Within r2SCAN, CaNi5Zn7 (Imm2) is found to have a bandwidth of hyperbolic dispersion of 0.00 eV and an average interband ε₂ between 800 and 2500 nm of 43.
As2S4Sr (Cc, No. 9) was studied in r²SCAN+rVV10, where its first-neighbor distance r(As–S) equals 2.21 angstrom and its first-neighbor distance r(Sr–S) equals 2.97 angstrom.
Within r²SCAN+rVV10, C8H24Cl4N2Pb (Cmc2_1, No. 36) is found to have a N 2p electron count per atom (filled states) of 3.9, a centroid of the occupied N 2p PDOS (E_VBM = 0) of -7.93 eV, a H 1s electron count per atom (filled states) of 0.7, a centroid of the occupied H 1s PDOS (E_VBM = 0) of -5.41 eV, a Pb 6s electron count per atom (filled states) of 2.0 and a centroid of the occupied Pb 6s PDOS (E_VBM = 0) of -6.21 eV.
Within r²SCAN+U, CsHO10P3V (C2/c, No. 15) is found to have a shear elastic modulus of 34.8 GPa, a Young's modulus of elasticity of 86.3 GPa, a ν of 0.24, a calculated density of 3.23 g cm⁻³, a B of 48.9 GPa and an A^U of 2.1.
Ba2CoO8P2 (P2_1/c, No. 14) was studied in r²SCAN+U, where its E_above_hull equals 11 meV atom⁻¹ and its calculated density equals 4.54 g cm⁻³.
SnSiSe4 (P-42c) was studied in r²SCAN+rVV10, where its single-crystal elastic constant C11 equals 48.2 GPa, its single-crystal elastic constant C12 equals 9.3 GPa, its single-crystal elastic constant C13 equals 29.7 GPa, its single-crystal elastic constant C33 equals 42.3 GPa, its single-crystal elastic constant C44 equals 27.5 GPa and its single-crystal elastic constant C66 equals 8.5 GPa.
CeCs2LaS4 (P-3m1, No. 164) was studied in r²SCAN+rVV10, where its ⟨V_Bader⟩(Cs) equals 37.5 Å³, its ⟨V_Bader⟩(La) equals 21.5 Å³, its ⟨V_Bader⟩(Ce) equals 21.0 Å³ and its ⟨V_Bader⟩(S) equals 34.3 Å³.
HfN4Sc2Zr (P2/m, No. 10) was studied in r2SCAN, where its single-crystal elastic constant C46 equals 9.7 GPa.